[r2SCAN+U] Cs3NiO2(O2)2 in P-1: ρ = 4.00 g/cm^3, decomposition energy (negative if stable) = 10 meV/atom
[r2SCAN+U] NiFe2TiO6 in Pc: ρ = 5.13 g/cm^3, decomposition energy (negative if stable) = 48 meV/atom
[DFT-PBE] CsAcCl4 in P4/mmm: ρ = 3.95 g/cm^3, decomposition energy (negative if stable) = 25 meV/atom, cohesive energy E_c = 4.06 eV per atom
[DFT-PBE] Na3(BF4)I2 in I-42m: ρ = 2.99 g/cm^3, decomposition energy (negative if stable) = 31 meV/atom, cohesive energy E_c = 3.93 eV per atom
[DFT (r2SCAN)] KGd2N2 in I4/mmm: ρ = 5.73 g/cm^3, decomposition energy (negative if stable) = 306 meV/atom, cohesive energy E_c = 4.81 eV per atom, density of states at the Fermi level = 0.22 per eV per atom
[r2SCAN+rVV10] BaSrS2 in R-3m: ρ = 4.02 g/cm^3, decomposition energy (negative if stable) = 13 meV/atom, cohesive energy E_c = 5.04 eV per atom
[DFT (r2SCAN)] NaSiBO4 in Pca21: ρ = 2.81 g/cm^3, decomposition energy (negative if stable) = 7 meV/atom, cohesive energy E_c = 6.05 eV per atom
[DFT (r2SCAN)] Cr2W2N5 in I4/mmm: ρ = 9.92 g/cm^3, cohesive energy E_c = 5.78 eV per atom, density of states at the Fermi level = 0.141 per eV per atom